Task: estimate the PBEsol result for the band of the O-H stretch of hydrogen-bonded OH bonded to two Al (one mode per cell) at the reacting site after the step O-MoF5* + H2O → O-MoF4(OH)* + HF (earlier: MoF6 binds at O-H and loses F as HF) on hydroxylated α-Al₂O₃(0001) surface with 15.3 bridging OH groups per nm² (1.4 nm² per periodic cell) (remark: such values missed their lab check in r2SCAN+rVV10; the product may have lower forms).
Answer: harmonic normal-mode frequency 3561 cm⁻¹

Q: What does r2SCAN+rVV10 give for the etch step (*O)2Si(OH)2 + HF(g) → (*O)SiF(OH)2 + *OH (HF breaking the Si-O back bond) on α-quartz SiO2(0001) with 9.7 geminal silanols per nm² (1.44 nm² cell)?
A: The zero-point energy correction to the activation barrier, relative to the adsorbed state is -0.04 eV, the zero-point contribution to the energy of the transition state above the separated reactants is 0.04 eV, the zero-point energy correction to the pre-reaction adsorption energy is 0.09 eV and the ZPE(product) − ZPE(separated reactants) is 0.11 eV.

Task: estimate the rev-vdW-DF2 result for the Si/Ti-terminated (131) surface of C54-type TiSi₂ containing one Al-on-Ti point defect 4.6 Å deep (axis convention a < b < c) (remark: this method missed its lab check on pure metals).
Answer: substitution energy of Al for Ti relative to bulk Al and bulk Ti 2.68 eV

Task: estimate the r2SCAN+rVV10 result for the reaction HBr(g) → HBr(surface, split or whole) on initially bare (110)-oriented InP after a surface uptake of 6.1 × 10¹⁴ HBr/cm² (1.47 nm² slab cell) (remark: this method missed its lab check on metals; a rebuilt layer, which a real surface needn't reach).
Answer: mean reaction energy between zero coverage and this coverage -1.51 eV and mean differential reaction energy over the coverage step from 4.1 per nm² to this coverage -0.66 eV

Q: What does TASK give for an N dangling bond (backed by three Ga) with added F near the interface of Al2O3 on GaN(0001) (Al₂O₃/GaN interface 2, nitrogen-polar (0001̄) orientation of the GaN, 1.3 Å into the GaN) (remark: one site in one model; shallow levels aren't counted; a lower structure may be missing; the passivant doesn't stay bonded at the defect; the defect moves or rebonds away from this site)?
A: The stable defect charge at EF − EV = 0, with EV that of GaN is 0.00 e and the most stable defect charge when the Fermi energy is at the bottom of the GaN conduction band is -2 e.

Task: estimate the optB88-vdW//rev-vdW-DF2 result for the reaction Mo(N(CH3)2)2* → Mo(CH3NCH2)(N(CH3)2)* + H* on Si-terminated Mo3Si(110) (remark: the same calculation in rev-vdW-DF2 missed its lab check; the barrier may be too low, as DFT didn't follow the whole path).
Answer: ETS − EIS, with the adsorbed reactant as initial state 1.05 eV

Q: What does ωB97M-V//ωB97X-D3(BJ) give for the reaction HfF₄(CO)(g) → HfF₄(g) + CO(g) (remark: not checked against measurements)?
A: The ΔE_diss(0 K) is 0.30 eV.

Q: What does TASK give for ScNi2In (Fm-3m) (remark: not checked against measurements)?
A: The resistivity–mean free path product, constant-λ approximation is 9.22 ×10⁻¹⁶ Ω m².

Task: estimate the PBEsol result for Cu_6/TiN(111)-Ti (clean surface, Ti-terminated) (lowest total energy among the structures sampled, no cluster-surface reaction) (remark: the same calculation in r2SCAN+rVV10 missed its lab check; a larger cell may hold a lower, longer shape; the slab's magnetism may be an artefact).
Answer: excess energy per atom relative to the bulk metal -0.06 eV, cluster binding energy per atom with respect to atoms in vacuum (> 0 if bound) 4.13 eV, fragmentation energy into adsorbed clusters of 4 and 2 atoms 0.56 eV and fragmentation energy into adsorbed clusters of 3 and 3 atoms 0.51 eV

Task: estimate the r2SCAN result for substitutional mercury on the gallium site (Hg_{Ga}) in β-gallium(III) oxide (Ga site, CN = 6 (O), d_avg = 2.00 Å, M = 2 μB (q = +1), 1 μB (q = 0)).
Answer: ΔQ (+1/0) 1.93 amu^½ Å and maximum atomic displacement between charge states +1 and 0 0.16 angstrom

Task: estimate the detailed balance with unit sticking on rev-vdW-DF2 result for Ru(CO)4 adsorbed on Ru(0001) (remark: this method missed its lab check on binding energies; some starts fell apart, so it may be short-lived).
Answer: base-10 logarithm of the desorption rate constant in s⁻¹ at 200 °C -25.0, base-10 logarithm of the desorption rate constant in s⁻¹ at 300 °C -17.3 and base-10 logarithm of the desorption rate constant in s⁻¹ at 400 °C -11.9

Q: What does PBEsol on r2SCAN+rVV10 geometries give for a shorted capacitor of wurtzite Al0.75Sc0.25N (0001) between W(110) electrodes (8 cation planes thick, ordered alloy with zigzag chains of the rarer cation, bcc W strained to fit the film, abrupt single-domain model) (remark: the same calculation in HSE06 missed its lab check; the electrode is strained by up to 6.7%)?
A: The EC − EF at the interface that the polarisation points away from is 1.13 eV, the n-type Schottky barrier with polarisation pointing towards the interface is 1.97 eV, the hole barrier height for polarization directed away from the interface is 2.54 eV and the φBp at the interface where P points from the film into the electrode is 1.71 eV.

Task: estimate the r2SCAN result for a Zn atom (bonded to 4 O; 3.83 Å from the defect) at interstitial H (charge +1; as a hydroxyl; nearest metals Ga at 2.5 Å, Zn at 2.6 Å, In at 2.7 Å, Zn at 2.8 Å and In at 3.0 Å) in amorphous indium gallium zinc oxide with an atomic ratio of In:Ga:Zn = 2:1:1 (remark: not checked against measurements; a learned potential made the glass; includes a lasting rearrangement of the glass; without the cell's charged background, about 0.2 eV higher per unit of positive charge; with the core hole its sign may differ).
Answer: Zn 1s binding energy shift in the initial-state approximation, relative to the Zn mean in the pristine film 0.05 eV and initial-state Zn 1s core-level binding energy shift relative to the same atom in the defect-free structure 0.07 eV

Q: What does PBEsol ΔSCF on r2SCAN+rVV10 geometries give for a C atom (bonded to 3 H and C) of gaseous 1-methylcyclopentadiene (MeCpH) (free molecule)?
A: The C 1s XPS binding energy on the vacuum scale with single-line experimental calibration is 290.73 eV and the XPS chemical shift of C 1s vs. C bonded to 4 H in CH₄(g) is -0.11 eV.

Q: What does PBEsol give for Al (Fm-3m) (in tension along [221], other stresses relaxed) (remark: the same calculation in r2SCAN missed its lab check)?
A: The tensile σ_ideal (first true-stress peak) is 5.79 GPa.

Task: estimate the r2SCAN+rVV10 result for a free-standing (011) film of 8 cation layers cut from polar orthorhombic (Pca21) Hf0.5Zr0.5O2 (polar axis c, Hf and Zr in alternate planes, with 3 × (O replaced by NH) on each face per 37 Å² cell) (remark: not checked against measurements; it may have no barrier to the lower form; sensitive to the arrangement of H; only metastable; the k-mesh can miss a band edge).
Answer: bulk-based EA of the positively polarized surface 0.41 eV and electron affinity from the bulk CBM at the negative polar surface 1.16 eV

Task: estimate the RPBE result for a regular Si-O bond near the interface of SiO2 on the polar faces of 4H-SiC (0.1 Å into the amorphous SiO2 from interface 1, the Si face, (0001), of 4H-SiC against SiO2, total charge 0, reaction: Si-O + H2 → Si-H + H-O) (remark: one path at one site in one model; not checked against measurements).
Answer: apparent activation energy relative to the separated neutral site and gas-phase H₂ 2.77 eV and energy of the reaction-path end point relative to the neutral site and H₂ at infinite separation 2.02 eV

Task: estimate the ωB97M-V//ωB97X-D3(BJ) result for the gas-phase dissociation Si3H8⁺ → SiH(SiH3)2 + H⁺ (remark: not checked against measurements).
Answer: E_diss at 0 K 8.01 eV

Q: What does LAK + Landauer transport give for the Σ61 (11 1 0)[001] symmetric tilt grain boundary in bcc W (remark: the same calculation in r2SCAN missed its lab check)?
A: The area-normalized resistance is 0.530 fΩ m², the mean reflection coefficient for electrons is 29.3 % and the Landauer–Büttiker conductance per unit area is 0.5523 ×10¹⁵ S/m².

Task: estimate the r2SCAN+rVV10 on r2SCAN geometries result for (111) cleavage through a layer of substitutional Li on Rh sites in rhodium metal (Rh) (Fm3̄m, no. 225) (Li areal density 4.0 nm⁻², i.e. 1 per 4 in-plane primitive cells, uncharged cell, interlayer spacing 2.19 Å at the cut) (remark: the same calculation in r2SCAN missed its lab check).
Answer: change in relaxed work of separation per Li atom (bulk-to-surface segregation energy, negative if embrittling) -0.49 eV and change in relaxed work of separation ΔW_sep/W_sep,0 relative to the pure crystal -5.9 %

Task: estimate the r2SCAN+rVV10 result for 5-atom Nb nanocluster on ML h-BN (lowest-energy flat-lying configuration).
Answer: shortest intracluster Nb–Nb distance 2.29 angstrom, shortest bond length to surface N 2.21 angstrom, net Bader charge of the cluster 1.45 e, Hirshfeld-partitioned net spin moment on the supported cluster 1.0 μB and adhesion energy of the cluster to the support, without cluster relaxation energy (positive = attractive) 3.87 eV

Q: What does transition-state theory with Eckart tunneling on ωB97M-V//ωB97X-D3(BJ) give for the gas-phase reaction Al(CH3CH(CH3)O)(CH3)2 + SiH3OSiOSiH3 → Al(Si(CH3)(OSiH3)2)(CH3CH(CH3)O)(CH3) (second reactant: a molecular model of a twofold Si, which is a silylene; surface modeled: silica) (remark: not checked against measurements; overstated, as the saddle lies below the reactants)?
A: The log₁₀ of the rate coefficient in cm³ molecule⁻¹ s⁻¹ at 100 °C in the high-pressure limit is -14.1, the log₁₀ of the rate coefficient in cm³ molecule⁻¹ s⁻¹ at 200 °C in the high-pressure limit is -14.7, the log₁₀ of the rate coefficient in cm³ molecule⁻¹ s⁻¹ at 300 °C in the high-pressure limit is -15.0 and the log₁₀ of the rate coefficient in cm³ molecule⁻¹ s⁻¹ at 400 °C in the high-pressure limit is -15.2.

Task: estimate the PBE0-D3(BJ)//ωB97X-D3(BJ) result for the gas-phase encounter complex of MoO₂Br₂ and Si(NH₂)(OSiH₃)₃ leading to MoO₂(NH₂)Br and SiBr(OSiH₃)₃ (singlet; second reactant: a molecular model of an amino group on oxide; surface modeled: silicon oxynitride) (remark: not checked against measurements).
Answer: enthalpy relative to the separated reactants at 298 K -76.8 kJ/mol

Q: What does RPBE//rev-vdW-DF2 give for atomic H adsorbed on Al/Ni-terminated NiAl(110) precovered with 3.7 (Cp) per nm² (slab cell with a surface area of 1.64 nm²) (remark: the same calculation in rev-vdW-DF2 missed its lab check on clean surfaces)?
A: The ΔEf (vs. H₂(g)) is -0.13 eV.